At the ωB97M-V//PBE0-D3(BJ) level, the gas-phase reaction ZnMe(GeH3) → ZnMe + GeH3 shows a BDE_298 of 279.8 kJ/mol, a ΔG_rxn at 298 K and 1 bar of 237 kJ/mol, a ΔG_rxn at 500 K and 1 bar of 206 kJ/mol and a ΔG_rxn at 700 K and 1 bar of 175 kJ/mol.
At the ωB97M(2)//PBE0-D3(BJ) level, the gas-phase reaction Hf(CH2Ph)Cl3 → HfCl3 + CH2Ph (remark: not checked against measurements) shows a BDE_298 of 293.0 kJ/mol.
At the PBE0-D3(BJ) level, the gas-phase reaction IrCp(CO)(PMe3) → IrCp(PMe3) + CO (remark: not checked against measurements) shows a BDE_298 of 318.3 kJ/mol and a reaction entropy at a temperature of 298 K and a pressure of 1 bar of 166 J/(mol K).
At the ωB97M-V//PBE0-D3(BJ) level, the gas-phase reaction AsH2(OH) → AsH2 + OH (remark: not checked against measurements) shows a BDE_298 of 319.3 kJ/mol, a ΔG_rxn at 298 K and 1 bar of 276 kJ/mol, a ΔG_rxn at 500 K and 1 bar of 246 kJ/mol and a ΔG_rxn at 700 K and 1 bar of 216 kJ/mol.
At the CCSD(T)//PBE0-D3(BJ) level, the gas-phase reaction SiH2Cl2 → SiHCl2 + H shows a BDE_298 of 385.7 kJ/mol.
According to ωB97M-V//PBE0-D3(BJ), the gas-phase reaction RhCl(CO)2 → RhCl(CO) + CO (remark: not checked against measurements; unsure, as CCSD(T) disagrees; spin-orbit coupling is treated only roughly) has a BDE_298 of 166.5 kJ/mol, a ΔG_rxn at 298 K and 1 bar of 124 kJ/mol, a ΔG_rxn at 500 K and 1 bar of 95 kJ/mol and a ΔG_rxn at 700 K and 1 bar of 67 kJ/mol.
At the CCSD(T)//PBE0-D3(BJ) level, the gas-phase reaction Pb(NH2)2 → Pb(NH2) + NH2 (remark: not checked against measurements) shows a BDE_298 of 252.9 kJ/mol.
At the r2SCAN-D4//PBE0-D3(BJ) level, the gas-phase reaction SnCl4(NMe3) → SnCl4 + NMe3 (remark: not checked against measurements) shows a BDE_298 of 76.3 kJ/mol.
According to r2SCAN-D4//PBE0-D3(BJ), the gas-phase reaction LiEt → Li + Et (remark: not checked against measurements) has a BDE_298 of 139.1 kJ/mol.
At the PBE0-D3(BJ) level, the gas-phase reaction BCl3(py) → BCl3 + pyridine (py: pyridine) (remark: this method missed its lab check) shows a BDE_298 of 115.4 kJ/mol and a reaction entropy at a temperature of 298 K and a pressure of 1 bar of 166 J/(mol K).
At the ωB97M(2)//PBE0-D3(BJ) level, the gas-phase reaction Ir(CO)3(NO) → Ir(CO)3 + NO (remark: not checked against measurements) shows a BDE_298 of 203.9 kJ/mol.
At the ωB97M(2)//PBE0-D3(BJ) level, the gas-phase reaction Ta(CF3)F4 → Ta(CF3)F3 + F shows a BDE_298 of 574.8 kJ/mol.
According to ωB97M-V//PBE0-D3(BJ), the gas-phase reaction La(SH)3 → La(SH)2 + SH (remark: not checked against measurements) has a BDE_298 of 401.7 kJ/mol, a ΔG_rxn at 298 K and 1 bar of 354 kJ/mol, a ΔG_rxn at 500 K and 1 bar of 321 kJ/mol and a ΔG_rxn at 700 K and 1 bar of 288 kJ/mol.
According to PBE0-D3(BJ), the gas-phase reaction Ni(CO)3(PF3) → Ni(CO)2(PF3) + CO (remark: this method missed its lab check) has a BDE_298 of 126.0 kJ/mol and a reaction entropy at a temperature of 298 K and a pressure of 1 bar of 169 J/(mol K).
According to CCSD(T)//PBE0-D3(BJ), the gas-phase reaction SbH2(NEtMe) → SbH2 + NEtMe (remark: not checked against measurements) has a BDE_298 of 205.6 kJ/mol.
At the ωB97M-V//PBE0-D3(BJ) level, the gas-phase reaction POCl3 → PCl3 + O (remark: not checked against measurements) shows a BDE_298 of 505.7 kJ/mol, a ΔG_rxn at 298 K and 1 bar of 461 kJ/mol, a ΔG_rxn at 500 K and 1 bar of 431 kJ/mol and a ΔG_rxn at 700 K and 1 bar of 401 kJ/mol.
According to PBE0-D3(BJ), the gas-phase reaction TiCpF3 → TiCpF2 + F has a BDE_298 of 502.6 kJ/mol and a reaction entropy at a temperature of 298 K and a pressure of 1 bar of 167 J/(mol K).
At the ωB97M-V//PBE0-D3(BJ) level, the gas-phase reaction HfCl4(NH2Me) → HfCl4 + MeNH2 (remark: not checked against measurements) shows a BDE_298 of 109.3 kJ/mol, a ΔG_rxn at 298 K and 1 bar of 64 kJ/mol, a ΔG_rxn at 500 K and 1 bar of 33 kJ/mol and a ΔG_rxn at 700 K and 1 bar of 3 kJ/mol.
At the ωB97M(2)//PBE0-D3(BJ) level, the gas-phase reaction ZrMe(OMe)3 → Zr(OMe)3 + Me (remark: not checked against measurements) shows a BDE_298 of 297.7 kJ/mol.
At the CCSD(T)//PBE0-D3(BJ) level, the gas-phase reaction GaMe2(NHiPr) → GaMe2 + NHiPr (remark: not checked against measurements) shows a BDE_298 of 375.4 kJ/mol.
According to r2SCAN-D4//PBE0-D3(BJ), the gas-phase reaction Zn(acac)2(py) → Zn(acac)2 + pyridine (acac: acetylacetonato, py: pyridine) (remark: not checked against measurements) has a BDE_298 of 45.4 kJ/mol.
At the ωB97M(2)//PBE0-D3(BJ) level, the gas-phase reaction V(NtBu)(NH2)3 → V(NtBu)(NH2)2 + NH2 (remark: not checked against measurements) shows a BDE_298 of 339.3 kJ/mol.
At the r2SCAN-D4//PBE0-D3(BJ) level, the gas-phase reaction SnHI3 → SnHI2 + I shows a BDE_298 of 228.7 kJ/mol.
At the CCSD(T)//PBE0-D3(BJ) level, the gas-phase reaction HfCl(NMe2)3 → HfCl(NMe2)2 + NMe2 (remark: not checked against measurements) shows a BDE_298 of 408.5 kJ/mol.
At the CCSD(T)//PBE0-D3(BJ) level, the gas-phase reaction BCl2(OEt) → BCl2 + OEt (remark: not checked against measurements) shows a BDE_298 of 570.9 kJ/mol.
According to ωB97M(2)//PBE0-D3(BJ), the gas-phase reaction PtCl2 → PtCl + Cl (remark: not checked against measurements; spin-orbit coupling is treated only roughly; the program warned about an electronic state) has a BDE_298 of 338.7 kJ/mol.
According to r2SCAN-D4//PBE0-D3(BJ), the gas-phase reaction NbH5 → NbH4 + H (remark: not checked against measurements) has a BDE_298 of 235.0 kJ/mol.
At the ωB97M(2)//PBE0-D3(BJ) level, the gas-phase reaction ZnMe2(NHMe2) → ZnMe2 + HNMe2 (remark: not checked against measurements) shows a BDE_298 of 40.1 kJ/mol.
According to r2SCAN-D4//PBE0-D3(BJ), the gas-phase reaction TeH(CF3) → TeH + CF3 (remark: spin-orbit coupling is treated only roughly) has a BDE_298 of 197.2 kJ/mol.
According to ωB97M-V//PBE0-D3(BJ), the gas-phase reaction MoCl5(NH3) → MoCl5 + NH3 (remark: this method missed its lab check) has a BDE_298 of 103.8 kJ/mol, a ΔG_rxn at 298 K and 1 bar of 59 kJ/mol, a ΔG_rxn at 500 K and 1 bar of 28 kJ/mol and a ΔG_rxn at 700 K and 1 bar of -4 kJ/mol.
At the PBE0-D3(BJ) level, the gas-phase reaction BiCl → Bi + Cl (remark: not checked against measurements; spin-orbit coupling is treated only roughly) shows a BDE_298 of 301.2 kJ/mol and a reaction entropy at a temperature of 298 K and a pressure of 1 bar of 97 J/(mol K).
At the PBE0-D3(BJ) level, the gas-phase reaction Cr(iPr-fmd)3 → Cr(iPr-fmd)2 + iPr-fmd (iPr-fmd: N,N'-diisopropylformamidinato) (remark: not checked against measurements) shows a BDE_298 of 260.7 kJ/mol and a reaction entropy at a temperature of 298 K and a pressure of 1 bar of 246 J/(mol K).